Compound, System, Functional, Remark, "Co 2p3/2 binding energy (referenced to the Fermi level, calibrated to one measured line) [eV]"
uncovered (0001) face of cobalt, "surface Co atom (bonded to 9 Co, and to I of the adsorbate; level with the adsorbate-free surface's top heavy atom; one of 6 alike) beside reacted SiH2I2 (split into SiH (on Co), H (on Co) and 2 × I (on Co)), adsorbed at an areal density of 1.19/nm²", r2SCAN ΔSCF on r2SCAN+rVV10 geometries, "its lab check passed, but had no case like this; its calibration, in a metal, may not carry over; other products may be lower; about the mean of a spin-split line", 778.29
pristine CoSi2(111) terminated by a complete Si–Co–Si triple layer, "surface Co atom (bonded to 7 Si, and to I of the adsorbate; 0.4 Å below the adsorbate-free surface's top heavy atom) beside intact adsorbed HI, adsorbed at an areal density of 0.91/nm²", RPBE ΔSCF on r2SCAN+rVV10 geometries, "its lab check passed, but had no case like this; its calibration, in a metal, may not carry over; at best metastable, as a reacted form is lower", 778.29